Calculated properties

ωB97M-V//r2SCAN+rVV10 gives the reaction OH* + H* → H2O(g) (recombinative desorption) at an adatom and the nearest rest atom (N-H and Al-OH) on otherwise H-capped (2×2) AlN(0001) bearing adatoms of nitrogen (1.00 nm² surface cell) (remark: r2SCAN+rVV10 missed its lab check on barriers; other bonds change too; the saddle may be that of another motion) a reverse barrier height with respect to the products in their adsorbed state of 1.23 eV and an overall kinetic barrier for reaction and desorption (largest cumulative climb between any state and a later one) of 4.35 eV.
RPBE//r2SCAN+rVV10 predicts that the reaction Si-H* + SiH3Me → Si-SiH2Me* + H2 (ligand exchange on a hydrogen-ended surface) on 2×1-reconstructed Si(100) surface with each dimer atom capped by a single hydrogen atom (1.18 nm² supercell) (remark: not checked against measurements; a lower path may exist; a state may be no true minimum) has a back-reaction barrier from the surface-bound products of 2.57 eV.